{"compound": "monoclinic Ga2TeSe2", "space_group": "Cc, no. 9", "system": "(010) slab", "method": "r2SCAN+rVV10", "ionisation potential from a semi-local functional [eV]": 5.00, "semilocal electron affinity χ = E_vac − EC [eV]": 4.06}
{"compound": "tetragonal AgZnGaTe3", "space_group": "I-42d, no. 122", "system": "(110) slab", "method": "r2SCAN+rVV10", "ionisation potential from a semi-local functional [eV]": 5.21, "semilocal electron affinity χ = E_vac − EC [eV]": 4.29}
{"compound": "orthorhombic Hg2CdSeS2", "space_group": "Imm2, no. 44", "system": "(010) slab, atoms: as cut", "method": "r2SCAN+rVV10", "ionisation potential from a semi-local functional [eV]": 5.49, "semilocal electron affinity χ = E_vac − EC [eV]": 5.35}
{"compound": "Ag2HgSnSe3S", "space_group": "Cm", "system": "(11-2) surface", "method": "r2SCAN+rVV10", "ionisation potential from a semi-local functional [eV]": 5.47, "semilocal electron affinity χ = E_vac − EC [eV]": 5.38}
{"compound": "monoclinic SrCaTbBiO6", "space_group": "P2_1, no. 4", "system": "(001) slab, against: InP", "method": "r2SCAN+rVV10", "remark": "from the mean of two faces 0.5 eV apart; about 0.7 eV more on a face of like energy; 4f levels left out", "ionisation potential from a semi-local functional [eV]": 5.75, "semilocal electron affinity χ = E_vac − EC [eV]": 2.99}
{"compound": "tetradymite Bi2Te2S", "space_group": "R-3m", "system": "(0001) surface, against: InP", "method": "r2SCAN", "ionisation potential from a semi-local functional [eV]": 5.43, "semilocal electron affinity χ = E_vac − EC [eV]": 4.61}
{"compound": "Ca3MoO6", "space_group": "P21/c", "system": "(001) surface, against: water", "method": "r2SCAN+rVV10", "remark": "from the mean of two faces 0.9 eV apart; about 0.9 eV more on a face of like energy", "ionisation potential from a semi-local functional [eV]": 5.77, "semilocal electron affinity χ = E_vac − EC [eV]": 2.99}
{"compound": "monoclinic AgCr3O8", "space_group": "C2/m, no. 12", "system": "(001) slab, atoms: as cut", "method": "r2SCAN+rVV10", "ionisation potential from a semi-local functional [eV]": 5.35, "semilocal electron affinity χ = E_vac − EC [eV]": 4.15}